Computed values

Calculations on NaAcSbH (P-6m2) (+2% uniaxial strain along [0001], other dimensions held) with HSE06 yield a frequency of the lowest Γ-point optical mode (negative values denote imaginary frequencies) of 60.75 cm^-1.

With revPBE0+SOC, we obtain for CaLa<sub>2</sub>TiO<sub>6</sub> (R3) (fixed CaLa<sub>2</sub>HfO<sub>6</sub> cell) a computed energy band gap of 5.94 eV.

Calculations on β-Mg<sub>2</sub>Si (+1% equibiaxial strain in (001)) with PBEsol yield a strain energy per atom of 1.722 meV per atom and a half-trace of the in-plane stress tensor (compression negative) of 1.297 GPa.

With r2SCAN+D3(BJ), we obtain for AgBS2 (C2/c) (remark: doubtful: it relaxed to a cell whose proportions differ from the given one's by over 8%) a ΔH<sub>f</sub> of -0.36 eV per atom.

Calculations on CuIn<sub>2</sub>AsS<sub>2</sub> (I-4m2) with PBEsol yield a Hill-averaged shear modulus G<sub>H</sub> of 25.07 GPa, a VRH-averaged elastic modulus E of 66.89 GPa, an elastic stiffness constant C<sub>11</sub> of 113.9 GPa, an elastic stiffness constant C<sub>12</sub> of 34.86 GPa, an elastic stiffness constant C<sub>13</sub> of 56.16 GPa and an elastic stiffness constant C<sub>33</sub> of 84.14 GPa.

Calculations on Zn2STe (P-4m2) (+1.6% uniaxial strain along [001]) with r2SCAN yield a cell volume per atom of 23.9 Å³/atom.

Calculations on BaSr<sub>3</sub>Ga<sub>4</sub>Si<sub>4</sub> (P-6m2) with r2SCAN yield a calculated density of 4.443 g/cm3, a ⟨d<sub>NN</sub>⟩ of 2.746 Å, a length of lattice vector a of 8.391 Å, a lattice parameter c of 4.851 Å, an average distance from Sr to its 12 nearest neighbors of 3.424 Å and an average distance from Ba to its 12 nearest neighbors of 3.439 Å.

Calculations on Sr4H5F3 (P-43m) with EV93 yield an orientationally averaged electronic relative permittivity ε<sub>r</sub>,∞ of 2.758, a static refractive index n(0) averaged over directions of 1.661 and an extraordinary minus ordinary refractive index of 0.000.

With PBEsol, we obtain for RuCuAl<sub>4</sub> (R-3m) a DOS within ~0.2 eV of E<sub>F</sub> of 0.377 states/eV per atom, a Hill-averaged shear modulus G<sub>H</sub> of 47.23 GPa, a VRH-averaged elastic modulus E of 124.1 GPa, an elastic stiffness constant C<sub>11</sub> of 175.8 GPa, an elastic stiffness constant C<sub>12</sub> of 79.27 GPa and an elastic stiffness constant C<sub>13</sub> of 72.00 GPa.

Calculations on Sc3In4Si2 (P-62m) with r2SCAN yield a computed energy band gap of 0.00 eV.

Calculations on AuGePSe (R3m) with r2SCAN yield a ΔH<sub>f</sub> of -0.03 eV per atom.

Calculations on ordered Si<sub>0.5</sub>Sn<sub>0.5</sub> (P-6m2) with SCAN0 (remark: doubtful: the cell may not be fully relaxed) yield a cell volume per atom of 26.6 Å³/atom.

Calculations on hexagonal FeGe (P6/mmm) (+3% equibiaxial strain in (10-10)) with PBEsol+DMFT yield a highest long-lived on-site d-electron moment in the paramagnetic (PM) phase of 1.634 Bohr magnetons and a largest instantaneous d-electron local moment of 2.215 Bohr magnetons.

With PBEsol+D3(BJ), we obtain for Na<sub>2</sub>CdI<sub>4</sub> (Cmmm) a frequency of the lowest Γ-point optical mode (negative values denote imaginary frequencies) of 36.13 cm^-1, an orientationally averaged electronic relative permittivity ε<sub>r</sub>,∞ of 4.263 and a static refractive index n(0) averaged over directions of 2.065.

With SevenNet-0 (machine-learned potential), we obtain for NiAs-type TiS (remark: without LO-TO splitting) a top zone-centre optical mode of 391 cm^-1.

Calculations on CaLa<sub>2</sub>Hg<sub>3</sub> (P4/mmm) with SevenNet-0 (machine-learned potential) yield a frequency of the lowest Γ-point optical mode (negative values denote imaginary frequencies) of 31.80 cm^-1.

Calculations on CdMgSTe (Pmm2) (-0.75% equibiaxial strain in (100)) with revPBE0 yield a computed energy band gap of 2.62 eV.

With LDA, we obtain for AuSn (P2<sub>1</sub>/m) (remark: without LO-TO splitting) a top zone-centre optical mode of 160 cm^-1.

Calculations on Cs<sub>3</sub>F<sub>2</sub>Br (P-3m1) with PBEsol (remark: without LO-TO splitting) yield a top zone-centre optical mode of 197 cm^-1.

With r2SCAN, we obtain for LaRh<sub>2</sub>PtB (P4/mmm) (fixed YRh<sub>2</sub>PtB cell) (remark: without LO-TO splitting) a top zone-centre optical mode of 592 cm^-1.

Calculations on PbSe<sub>2</sub> (Fd-3m) with r2SCAN yield a calculated density of 6.814 g/cm3, a ⟨d<sub>NN</sub>⟩ of 2.829 Å, a length of lattice vector a of 11.25 Å and an average distance from Se to its 3 nearest neighbors of 2.829 Å.

With r2SCAN+rVV10+SOC, we obtain for PbAs<sub>2</sub>S<sub>4</sub> (R-3m) a ΔH<sub>f</sub> of -0.22 eV per atom.

Calculations on AsBr5K2 (C2, monoclinic) (using the K2SbBr5 cell parameters) with HSEsol yield a computed energy band gap of 2.98 eV.

With r2SCAN, we obtain for SnPb<sub>3</sub>S<sub>3</sub>Se (Pmmm) a length of lattice vector a of 4.236 Å, a b of 5.986 Å, a lattice parameter c of 8.473 Å, a calculated density of 7.076 g/cm3 and a ⟨d<sub>NN</sub>⟩ of 2.969 Å.

With HSE06, we obtain for Mo6RuCo (Pm-3) (on the lattice of V6RuCo) (remark: doubtful) a DOS within ~0.2 eV of E<sub>F</sub> of 0.805 states/eV per atom.

Calculations on Ti<sub>2</sub>NbSn (Ama2) with r2SCAN+SOC yield a cell volume per atom of 18.1 Å³/atom.

With r2SCAN, we obtain for full-Heusler MnCo<sub>2</sub>Si ((001)-plane biaxial strain: +1%, cell clamped out of plane) a frequency of the lowest Γ-point optical mode (negative values denote imaginary frequencies) of 262.1 cm^-1.

Calculations on PbCdSn2Se4 (P2/m) with GAM yield a frequency of the lowest Γ-point optical mode (negative values denote imaginary frequencies) of -61.44 cm^-1.

Calculations on AlMo<sub>7</sub> (P4/mmm) with r2SCAN yield a DOS within ~0.2 eV of E<sub>F</sub> of 0.721 states/eV per atom.

With SevenNet-0 (machine-learned potential), we obtain for La<sub>3</sub>NOSeS (Cm) a ΔH<sub>f</sub> of -2.37 eV per atom.

Calculations on Sc2HfN (Immm) with SG4 yield a cell volume per atom of 17.6 Å³/atom.

Calculations on Zn4SnSiO8 (F-43m) with PBEsol yield a Poisson's ratio ν<sub>H</sub> in the Hill approximation of 0.376, an aggregate compressional wave velocity V<sub>P</sub> of 6.316 km/s, a shear sound speed (polycrystalline) of 2.813 km/s and a θ<sub>D</sub> from the mean sound velocity of 429.8 K.